Computed values

When Ag3(SO4)F in P-43m is calculated with r2SCAN, the mean on site force constant (Ag) is 44 N/m, the mean on site force constant (S) is 1130 N/m, the mean on site force constant (O) is 330 N/m and the mean on site force constant (F) is 48 N/m. When YbClF in P4/nmm (at 600 K) is calculated with r2SCAN, the median speed (heat carriers along the worst direction) is 1.5 km/s and the median lifetime (heat carriers along the worst direction) is 5.5 ps. When BaPdTeO6 in P312 (at 300 K) is calculated with r2SCAN, the frequency below which heat is carried in 100 nm grains (50%) is 87 cm-1 and the frequency below which heat is carried in 100 nm grains (90%) is 279 cm-1. When Mg<sub>4</sub>ZrN<sub>4</sub> in P-1 (at a temperature of 300 K) is calculated with r2SCAN, the frequency below which heat is carried (50%) is 67 cm-1 and the frequency below which heat is carried (90%) is 174 cm-1. We ran PBEsol on Sc5Rh4Si10 in P4/mbm and found that its highest phonon energy is 62 meV. We ran r2SCAN on Ru2SbAs3 in Pm (at 600 K) and found that its lattice thermal conductivity within one 100 nm grain (a) is 6.6 W/(m K), its lattice thermal conductivity within one 100 nm grain (b) is 9.0 W/(m K) and its lattice thermal conductivity within one 100 nm grain (c) is 6.8 W/(m K). We ran r2SCAN on strontium hydroxide bromide in C2/m and found that its nearest neighbours (O–H) is 0.96 Å, its nearest neighbours (Sr–O) is 2.47 Å and its nearest neighbours (H–Br) is 2.94 Å. When p-type conduction in NaPd<sub>3</sub>Si<sub>2</sub> in Imm2 is calculated with r2SCAN + SOC (remark: The undoped crystal's own electrons and holes change the coefficient by 10 μV/K or more up to 10²¹ per cm³ at 300 K, up to 10²¹ at 600 K and up to 10²¹ at 900 K, and the second set's often at heavier doping and lower temperature too. Those values, of which some even have their sign reversed, hang on the overlap, and on giving electrons and holes the same relaxation time. HSE06 gives these bands no gap), the Seebeck coefficient at 600 K (doping 1e+18 per cm³) is -14 μV/K, the Seebeck coefficient at 600 K (doping 1e+19 per cm³) is -14 μV/K, the Seebeck coefficient at 600 K (doping 1e+20 per cm³) is -14 μV/K and the Seebeck coefficient at 600 K (doping 1e+21 per cm³) is -15 μV/K. When FeW<sub>3</sub>(PO<sub>4</sub>)<sub>6</sub> in P1 is calculated with HSE06, the electronic permittivity is 3.40, the refractive index is 1.84, the birefringence is 0.031, the reflectance below the gap is 0.088 and the electronic polarisability is 49.5 Å³ per formula unit. We ran r2SCAN + SOC on electrons as charge carriers in Ca<sub>4</sub>P<sub>6</sub>N<sub>12</sub>S in I-43m and found that its highest power factor over relaxation time (with a coefficient of at least 100 microvolt per K, 300 K) is 3.0 ×10¹⁰ W/(m K² s) and its highest power factor over relaxation time (with a coefficient of at least 100 microvolt per K, 600 K) is 9.7 ×10¹⁰ W/(m K² s). When disilver sulfate in I-42m is calculated with r2SCAN, the highest phonon frequency is 1125 cm-1, the highest longitudinal phonon frequency at gamma is 1125 cm-1, the mean phonon frequency is 389 cm-1, the Debye temperature of the mean phonon frequency is 746 K, the widest phonon gap is 323 cm-1 and the zero point energy is 72.3 meV/atom. When S<sub>4</sub>I<sub>2</sub>O<sub>15</sub> in P1 is calculated with r2SCAN+rVV10 and r2SCAN (remark: signs depend on the cell's orientation), the piezoelectric strain coefficient (d21) is 2.9 pC/N, the piezoelectric strain coefficient (d22) is -1.1 pC/N, the piezoelectric strain coefficient (d23) is -2.1 pC/N, the piezoelectric strain coefficient (d24) is 2.0 pC/N, the piezoelectric strain coefficient (d25) is -6.5 pC/N and the piezoelectric strain coefficient (d26) is -4.9 pC/N. We ran r2SCAN on Sr<sub>3</sub>YRhO<sub>6</sub> in R-3c and found that its rms displacement along one axis at 298 K (Sr) is 0.075 Å, its rms displacement along one axis at 298 K (Y) is 0.063 Å, its rms displacement along one axis at 298 K (Rh) is 0.056 Å and its rms displacement along one axis at 298 K (O) is 0.081 Å. When SrLaAgTe2S in Cmcm is calculated with r2SCAN + SOC, the undoped Seebeck coefficient with scattering by density of states (600 K) is -138 μV/K and the undoped Seebeck coefficient with scattering by density of states (900 K) is -198 μV/K. When MgBeSe<sub>2</sub> in Cm (at a temperature of 300 K) is calculated with r2SCAN, the lattice thermal conductivity is 18 W/(m K), the isotopically pure lattice thermal conductivity is 20 W/(m K), the lattice thermal conductivity in 100 nm grains is 8.9 W/(m K), the lattice thermal diffusivity is 11 mm²/s, the isochoric heat capacity is 1.68 MJ/(m³ K) and the heat capacity weighted anharmonic linewidth percent of frequency is 0.74. When MgGeN2 in I-42d is calculated with r2SCAN, the rms displacement at 298 K (Mg, c) is 0.077 Å, the rms displacement at 298 K (Mg, perpendicular to c) is 0.067 Å, the rms displacement at 298 K (Ge, c) is 0.057 Å, the rms displacement at 298 K (Ge, perpendicular to c) is 0.055 Å, the rms displacement at 298 K (N, c) is 0.070 Å and the rms displacement at 298 K (N, perpendicular to c) is 0.064 Å. When AgP<sub>15</sub> in P-1 is calculated with r2SCAN+rVV10 and r2SCAN, the strongest infrared line is 264 cm-1, the strongest infrared line's intensity is 45.9 km/mol, the total infrared intensity is 321 km/mol and the highest polar longitudinal frequency is 474 cm-1. We ran r2SCAN on RhIn<sub>3</sub> in P4<sub>2</sub>/mnm and found that its plasma energy is 2.6 eV, its root mean square Fermi speed is 0.55 ×10⁶ m/s, its states of both spins at Fermi level is 0.19 per eV per atom, its electron phonon coupling lambda is 0.42, its transport electron phonon coupling is 0.43 and its phonon energy below which half of the transport coupling lies is 7.2 meV. When holes in Ca3In2P4 in Pnnm is calculated with r2SCAN + SOC, the Seebeck coefficient at 300 K (doping 1e+18 per cm³) is 381 μV/K, the Seebeck coefficient at 300 K (doping 1e+19 per cm³) is 195 μV/K, the Seebeck coefficient at 300 K (doping 1e+20 per cm³) is 75 μV/K and the Seebeck coefficient at 300 K (doping 1e+21 per cm³) is 37 μV/K. When Ca2VWO6 in P21/c is calculated with r2SCAN+U, the volume is 11.7 Å³/atom. We ran HSE06 + SOC on holes in BaSrGaGeN in P21/m and found that its highest power factor over relaxation time (300 K) is 12 ×10¹⁰ W/(m K² s), its highest power factor over relaxation time (600 K) is 28 ×10¹⁰ W/(m K² s) and its highest power factor over relaxation time (900 K) is 41 ×10¹⁰ W/(m K² s). When electrons as charge carriers in 3R-silver aluminium oxide is calculated with HSE06 + SOC, the highest power factor over relaxation time (300 K) is 4.2 ×10¹⁰ W/(m K² s), the highest power factor over relaxation time (600 K) is 12 ×10¹⁰ W/(m K² s) and the highest power factor over relaxation time (900 K) is 22 ×10¹⁰ W/(m K² s). When SrMg<sub>3</sub>(CO<sub>3</sub>)<sub>4</sub> in R32 is calculated with r2SCAN (remark: signs depend on the cell's orientation), the electrons' part of the Pockels coefficient (r11) is -0.71 pm/V and the electrons' part of the Pockels coefficient (r41) is 0.00 pm/V. When Ca4YO(BO3)3 in Cm is calculated with r2SCAN, the elastic constant (C46) is 5.5 GPa.